DFT results

Calculations on BaLaBiZrO6 in No. 146 with HSE06 yield a computed electronic band gap of 4.46 eV.
Calculations on InAl3BAs5 in No. 8 with MACE-MPA-0 (machine-learned potential) yield an elastic-constant Debye temperature TD of 318.2 K.
With PBEsol, we obtain for Ti3InO in No. 63 (under 9 GPa pressure) an average volume per atom of 13.8 Å3/atom.
With optB88-vdW, we obtain for a sheet of WMoS3Te (isotropic in-plane strain of +3.2%) a hole effective mass (harmonic mean over directions) of 1.615 m_0.